| compound | symmetry | system | method | remark | result |
|---|---|---|---|---|---|
| SrGe2S3 | P-3m1 | - | GW (G₀W₀@PBE) | - | computed band gap 1.43 eV |
| Rb2CdF2I2 | I4/mmm | -1% biaxial strain in the (001) plane | r2SCAN | - | lowest optical phonon frequency at Γ (imaginary shown as negative) 40.20 cm⁻¹; average high-frequency dielectric constant 3.131; mean long-wavelength refractive index 1.769; birefringence (n_e − n_o) 0.139 |
| Al3GaN2AsSb | Pmm2 | - | r2SCAN | - | E_f -0.51 eV/atom |
| Al2SSe2 | Cc | biaxially strained by -2% in the (010) plane | HSE06 | - | computed band gap 3.65 eV |
| Hf4PtAg | P4/mmm | - | PBEsol | - | E_f -0.43 eV/atom |
| MgZrNi2 | Fm-3m | shear strain of +0.75% between the [001] and [110] directions | PBEsol | without LO-TO splitting | highest optical phonon frequency at Γ 303 cm⁻¹ |
| La2NiN2 | I4/mmm | - | TM | - | computed band gap 0.00 eV |
| Pb2AlTaO6 | Fm-3m | - | GAM | - | E_f -1.81 eV/atom |
| SrLaAg2Sn2 | P-3m1 | in the unit cell of SrLaAg2Ge2 | r2SCAN+SOC | - | electronic density of states near the Fermi level (within about 0.2 eV) 0.497 states/eV per atom |
| 2H-WS2 | P63/mmc | shear strain of +2.25% between the [0001] and [1-100] directions | GFN1-xTB (tight binding) | doubtful: it relaxed to a cell whose proportions differ from the given one's by over 8% | strain energy 0.329 meV per atom; shear component of the stress tensor 0.264 GPa |
| NaNbO3 | P4mm | - | HSE06 | - | lowest optical phonon frequency at Γ (imaginary shown as negative) 20.76 cm⁻¹ |
| CS2 | Pa-3 | - | DD-r2SCANH | - | computed band gap 6.20 eV |